First-principles data

## Hf₂CSb [R3̄m, #166]
DFT-r2SCAN results
unscreened Drude plasma energy: 5.01 eV
lowest bare plasma energy over all polarisations: 2.90 eV
first (lowest) plasmon energy: 18.80 eV
solar-weighted absorptance of an optically thick sample: 42 %
visible light transmission (VLT) through a 10 nm film: 32 %
bandwidth of hyperbolic dispersion: 0.00 eV

## Sc₄BiSb₂Se [P2/m, #10]
DFT-r2SCAN results
unscreened Drude plasma energy: 3.37 eV
first (lowest) plasmon energy: 15.95 eV
solar-weighted absorptance of an optically thick sample: 59 %
visible light transmission (VLT) through a 10 nm film: 33 %
bandwidth of hyperbolic dispersion: 0.00 eV
average interband contribution to Im(ε) in the 800–2500 nm range: 9.2

## LaYAu4 [P4/mmm]
DFT-r2SCAN results
unscreened Drude plasma energy: 4.74 eV
lowest bare plasma energy over all polarisations: 4.54 eV
first (lowest) plasmon energy: 11.50 eV
plasmonic quality factor −ε1/ε2 at 633 nm: 0.14
solar-weighted absorptance of an optically thick sample: 45 %
visible light transmission (VLT) through a 10 nm film: 35 %

## Y₅As₄Te [C2/m, #12]
r2SCAN+rVV10 results
unscreened Drude plasma energy: 3.34 eV
lowest bare plasma energy over all polarisations: 3.14 eV
first (lowest) plasmon energy: 1.04 eV
transparency window width above the plasmon energy: 0.45 eV
solar-weighted absorptance of an optically thick sample: 64 %
visible light transmission (VLT) through a 10 nm film: 43 %

## Ca2RhPtZn [Imm2]
DFT-r2SCAN results
unscreened Drude plasma energy: 4.45 eV
lowest bare plasma energy over all polarisations: 3.62 eV
first (lowest) plasmon energy: 10.77 eV
plasmonic quality factor −ε1/ε2 at 633 nm: 0.04
solar-weighted absorptance of an optically thick sample: 47 %
visible light transmission (VLT) through a 10 nm film: 35 %

## LaYIr₂Ge₄ [Immm, #71]
DFT-r2SCAN results
unscreened Drude plasma energy: 3.02 eV
lowest bare plasma energy over all polarisations: 1.99 eV
first (lowest) plasmon energy: 16.21 eV
solar-weighted absorptance of an optically thick sample: 51 %
visible light transmission (VLT) through a 10 nm film: 32 %
bandwidth of hyperbolic dispersion: 0.00 eV

## Mg₆ZnIn₅ [P2/m, #10]
DFT-r2SCAN results
unscreened Drude plasma energy: 8.51 eV
lowest bare plasma energy over all polarisations: 7.76 eV
plasmonic quality factor −ε1/ε2 at 633 nm: 0.71
solar-weighted absorptance of an optically thick sample: 16 %
visible light transmission (VLT) through a 10 nm film: 12 %
average interband contribution to Im(ε) in the 800–2500 nm range: 21

## CaY₂Au₃ [P4/mmm, #123]
DFT-r2SCAN results
unscreened Drude plasma energy: 5.31 eV
lowest bare plasma energy over all polarisations: 4.72 eV
first (lowest) plasmon energy: 11.05 eV
plasmonic quality factor −ε1/ε2 at 633 nm: 1.1
solar-weighted absorptance of an optically thick sample: 35 %
visible light transmission (VLT) through a 10 nm film: 59 %